DFT results

r²SCAN predicts that MgSnO3 (No. 99) has an effective mass of electrons of 0.25 mₑ.

DFT-LDA gives CO2 (No. 136) (at 1.5 GPa) an effective mass of electrons of 1.09 mₑ.

PBEsol+D3(BJ) gives C22H12Te4 (P-1) (remark: doubtful) an effective mass of electrons of 2.76 mₑ.

r²SCAN predicts that SrNb2Se6 (No. 162) has an effective mass of electrons of 1.71 mₑ.

r²SCAN predicts that Cs2HfBr5I (No. 107) (-2% biaxial strain in the (110) plane) (remark: doubtful) has an effective mass of electrons of 1.52 mₑ.

vdW-DF3-opt1 predicts that CaP4 (No. 14) (remark: doubtful: the gap is so narrow that the bands may be inverted) has an effective mass of electrons of 0.76 mₑ.

TASK predicts that antifluorite Mg2C (-2.25% biaxial strain in the (001) plane, other dimensions held) has an effective mass of electrons of 0.25 mₑ.

BEEF-vdW predicts that C5RuSe5 (No. 15) (at 8 GPa) has an effective mass of electrons of 0.73 mₑ.

MGGAC predicts that RbKZnTe (No. 216) (remark: doubtful) has an effective mass of electrons of 0.41 mₑ.

GGA-PBEsol gives MgAt2 (No. 122) an effective mass of electrons of 0.19 mₑ.

GGA-PBEsol predicts that In4GaB2P7 (No. 44) (on the lattice of In4GaB2As7) (remark: doubtful: the gap is so narrow that the bands may be inverted) has an effective mass of electrons of 0.06 mₑ.

r²SCAN gives InHOSe (P21/m) an effective mass of electrons of 0.20 mₑ.

r²SCAN predicts that CaN6 (No. 70) (-2.4% biaxial strain in the (100) plane) has an effective mass of electrons of 0.84 mₑ.

r²SCAN gives Na2Se (No. 224) an effective mass of electrons of 0.33 mₑ.

r²SCAN predicts that SrTa2O6 (No. 12) (+1.5% biaxial strain in the (100) plane, other dimensions held) has an effective mass of electrons of 1.19 mₑ.

r²SCAN gives Ca2Pd2TeSeO12 (No. 5) an effective mass of electrons of 2.79 mₑ.

LMBJ gives Cd3BeS2Te2 (No. 25) an effective mass of electrons of 0.22 mₑ.

rev-vdW-DF2 predicts that Rb3AlF6 (No. 87) has an effective mass of electrons of 0.48 mₑ.

GGA-PBEsol gives InCdCrBr6 (No. 149) an effective mass of electrons of 0.93 mₑ.

HSE gives alpha-UH2O4 (remark: doubtful) an effective mass of electrons of 3.78 mₑ.

TASK gives SrSbAsO6 (No. 163) an effective mass of electrons of 0.56 mₑ.

r²SCAN gives CaCdMo2O8 (I-4) an effective mass of electrons of 1.28 mₑ.

TASK gives ScBr2I (C2/m) (-1.2% biaxial strain in the (001) plane) (remark: doubtful) an effective mass of electrons of 1.90 mₑ.

rSCAN predicts that Ge4Se3Te (Pm) (+0.8% uniaxial strain along [010]) has an effective mass of electrons of 0.28 mₑ.